Q: What does r2SCAN+rVV10 give for monoclinic C7H5NO5Pb [P21/c]?
A: The N 2p electron count per atom (filled states) is 3.6, the nitrogen 2p band centre (filled states only, valence band top at zero) is -4.47 eV, the H 1s electron count per atom (filled states) is 0.6, the hydrogen 1s band centre (filled states only, valence band top at zero) is -6.34 eV, the Pb 6s electron count per atom (filled states) is 1.9 and the lead 6s band centre (filled states only, valence band top at zero) is -5.02 eV.

Q: What does r2SCAN meta-GGA give for tetragonal LaAgGa3 [I-4m2]?
A: The Ga 4s electron count per atom (filled states) is 1.0, the centroid of the occupied Ga 4s PDOS (E_F = 0) is -6.89 eV, the Ga 4p electron count per atom (filled states) is 2.2 and the centroid of the occupied Ga 4p PDOS (E_F = 0) is -3.11 eV.

Q: What does r2SCAN+U give for orthorhombic NpZrO3 [Pmc21]?
A: The O 2p electron count per atom (filled states) is 4.8 and the centroid of the occupied O 2p PDOS (E_F = 0) is -6.18 eV.

Task: estimate the r2SCAN meta-GGA result for Hf2PdCu3Al2 [P-4m2].
Answer: Al 3p electron count per atom (filled states) 2.7 and centroid of the occupied Al 3p PDOS (E_F = 0) -3.46 eV

Q: What does r2SCAN+rVV10 give for Th4OsRhTe2 [P2/m]?
A: The Rh 4d electron count per atom (filled states) is 8.2, the centroid of the occupied Rh 4d PDOS (E_F = 0) is -3.25 eV, the Te 5s electron count per atom (filled states) is 1.6, the centroid of the occupied Te 5s PDOS (E_F = 0) is -11.86 eV, the Te 5p electron count per atom (filled states) is 4.4 and the centroid of the occupied Te 5p PDOS (E_F = 0) is -3.56 eV.

Q: What does r2SCAN+rVV10 give for Sb6O5F8 [P1]?
A: The Sb 5s electron count per atom (filled states) is 1.6, the antimony 5s band centre (filled states only, valence band top at zero) is -5.71 eV, the Sb 5p electron count per atom (filled states) is 1.4, the antimony 5p band centre (filled states only, valence band top at zero) is -3.65 eV, the O 2p electron count per atom (filled states) is 5.0 and the oxygen 2p band centre (filled states only, valence band top at zero) is -2.99 eV.

Q: What does r2SCAN+U give for rhombohedral Ba7Mn(BO3)6 [R-3]?
A: The Ba 5p electron count per atom (filled states) is 5.9, the barium 5p band centre (filled states only, valence band top at zero) is -10.43 eV, the Mn 3d electron count per atom (filled states) is 4.8, the manganese 3d band centre (filled states only, valence band top at zero) is -4.19 eV, the B 2p electron count per atom (filled states) is 1.1 and the boron 2p band centre (filled states only, valence band top at zero) is -3.88 eV.

Task: estimate the r2SCAN+rVV10 result for monoclinic Bi3S4 [C2/m].
Answer: Bi 6s electron count per atom (filled states) 2.0, centroid of the occupied Bi 6s PDOS (E_F = 0) -11.46 eV, Bi 6p electron count per atom (filled states) 2.3, S 3p electron count per atom (filled states) 4.6 and centroid of the occupied S 3p PDOS (E_F = 0) -3.90 eV

Q: What does r2SCAN meta-GGA give for orthorhombic LaYRhGa [Amm2]?
A: The La 5d electron count per atom (filled states) is 2.2, the centroid of the occupied La 5d PDOS (E_F = 0) is -2.02 eV, the La 4f electron count per atom (filled states) is 0.2, the centroid of the occupied La 4f PDOS (E_F = 0) is -1.79 eV, the Y 4d electron count per atom (filled states) is 1.8 and the centroid of the occupied Y 4d PDOS (E_F = 0) is -1.88 eV.

Task: estimate the r2SCAN meta-GGA result for Na5LaW4O16 [I41/a].
Answer: O 2p electron count per atom (filled states) 4.8 and oxygen 2p band centre (filled states only, valence band top at zero) -1.72 eV

Task: estimate the r2SCAN+rVV10 result for monoclinic K3LiPu2S6 [C2/m].
Answer: K 3p electron count per atom (filled states) 6.0, potassium 3p band centre (filled states only, valence band top at zero) -13.21 eV, Pu 6d electron count per atom (filled states) 2.4, Pu 5f electron count per atom (filled states) 5.0, plutonium 5f band centre (filled states only, valence band top at zero) -1.32 eV and S 3p electron count per atom (filled states) 4.7

Q: What does r2SCAN meta-GGA give for orthorhombic Ba2Rh2Zn [Immm]?
A: The Ba 5p electron count per atom (filled states) is 5.9, the centroid of the occupied Ba 5p PDOS (E_F = 0) is -13.57 eV, the Rh 4d electron count per atom (filled states) is 8.9, the centroid of the occupied Rh 4d PDOS (E_F = 0) is -1.67 eV, the Zn 3d electron count per atom (filled states) is 10 and the centroid of the occupied Zn 3d PDOS (E_F = 0) is -7.10 eV.

Task: estimate the r2SCAN+rVV10 result for monoclinic CsMgSbTe3 [P21/m].
Answer: Cs 5p electron count per atom (filled states) 6.0, cesium 5p band centre (filled states only, valence band top at zero) -8.62 eV, Sb 5s electron count per atom (filled states) 1.9, antimony 5s band centre (filled states only, valence band top at zero) -8.29 eV, Sb 5p electron count per atom (filled states) 2.7 and Te 5s electron count per atom (filled states) 1.9

Q: What does r2SCAN meta-GGA give for monoclinic FrPN2 [C2/c]?
A: The P 3p electron count per atom (filled states) is 1.3, the phosphorus 3p band centre (filled states only, valence band top at zero) is -5.89 eV, the N 2p electron count per atom (filled states) is 4.4 and the nitrogen 2p band centre (filled states only, valence band top at zero) is -3.29 eV.

Task: estimate the r2SCAN+rVV10 result for trigonal LiBaLaCl6 [P-31c].
Answer: Ba 5p electron count per atom (filled states) 6.0, barium 5p band centre (filled states only, valence band top at zero) -10.22 eV, La 5d electron count per atom (filled states) 1.5, La 4f electron count per atom (filled states) 0.2, lanthanum 4f band centre (filled states only, valence band top at zero) -0.51 eV and Cl 3p electron count per atom (filled states) 5.6

Q: What does r2SCAN meta-GGA give for La2Ni4InAs3 [P-4m2]?
A: The La 5d electron count per atom (filled states) is 2.3, the centroid of the occupied La 5d PDOS (E_F = 0) is -2.82 eV, the La 4f electron count per atom (filled states) is 0.2, the centroid of the occupied La 4f PDOS (E_F = 0) is -1.85 eV, the Ni 3d electron count per atom (filled states) is 8.9 and the centroid of the occupied Ni 3d PDOS (E_F = 0) is -1.82 eV.

Task: estimate the r2SCAN meta-GGA result for hexagonal Zr2Zn2GaAl [P-6m2].
Answer: Zr 4d electron count per atom (filled states) 3.4, centroid of the occupied Zr 4d PDOS (E_F = 0) -2.01 eV, Zn 3d electron count per atom (filled states) 9.9, centroid of the occupied Zn 3d PDOS (E_F = 0) -7.61 eV, Ga 4s electron count per atom (filled states) 1.3 and centroid of the occupied Ga 4s PDOS (E_F = 0) -7.14 eV

Q: What does r2SCAN+rVV10 give for monoclinic Rb2GeS3 [C2/m]?
A: The Rb 4p electron count per atom (filled states) is 6.0, the rubidium 4p band centre (filled states only, valence band top at zero) is -9.85 eV, the Ge 4s electron count per atom (filled states) is 1.2, the germanium 4s band centre (filled states only, valence band top at zero) is -9.51 eV, the Ge 4p electron count per atom (filled states) is 2.2 and the S 3p electron count per atom (filled states) is 4.9.

Task: estimate the r2SCAN meta-GGA result for orthorhombic SrMnAl4 [Pmma].
Answer: Mn 3d electron count per atom (filled states) 5.9, centroid of the occupied Mn 3d PDOS (E_F = 0) -2.43 eV, Al 3p electron count per atom (filled states) 2.3 and centroid of the occupied Al 3p PDOS (E_F = 0) -3.09 eV

Q: What does r2SCAN meta-GGA give for orthorhombic Cs4Zn2PbGe [Amm2]?
A: The Pb 6p electron count per atom (filled states) is 4.0, the lead 6p band centre (filled states only, valence band top at zero) is -1.03 eV, the Ge 4s electron count per atom (filled states) is 1.7, the germanium 4s band centre (filled states only, valence band top at zero) is -7.53 eV, the Ge 4p electron count per atom (filled states) is 4.0 and the germanium 4p band centre (filled states only, valence band top at zero) is -1.27 eV.

Q: What does r2SCAN meta-GGA give for orthorhombic Nd3Tl5 [Cmcm]?
A: The Nd 5d electron count per atom (filled states) is 2.2, the centroid of the occupied Nd 5d PDOS (E_F = 0) is -1.80 eV, the Tl 6s electron count per atom (filled states) is 1.3, the centroid of the occupied Tl 6s PDOS (E_F = 0) is -6.51 eV, the Tl 6p electron count per atom (filled states) is 1.9 and the centroid of the occupied Tl 6p PDOS (E_F = 0) is -2.13 eV.

Task: estimate the r2SCAN meta-GGA result for monoclinic YZr5N6 [C2/m].
Answer: Y 4d electron count per atom (filled states) 1.7, centroid of the occupied Y 4d PDOS (E_F = 0) -4.34 eV, Zr 4d electron count per atom (filled states) 2.4, centroid of the occupied Zr 4d PDOS (E_F = 0) -4.19 eV, N 2p electron count per atom (filled states) 4.1 and centroid of the occupied N 2p PDOS (E_F = 0) -5.04 eV

Q: What does r2SCAN+U give for monoclinic TlCo3O6 [C2/m]?
A: The O 2p electron count per atom (filled states) is 4.9 and the oxygen 2p band centre (filled states only, valence band top at zero) is -3.28 eV.

Q: What does r2SCAN meta-GGA give for orthorhombic KTlSeO4 [Cmcm]?
A: The Se 4p electron count per atom (filled states) is 1.4, the selenium 4p band centre (filled states only, valence band top at zero) is -5.50 eV, the O 2p electron count per atom (filled states) is 4.9 and the oxygen 2p band centre (filled states only, valence band top at zero) is -2.40 eV.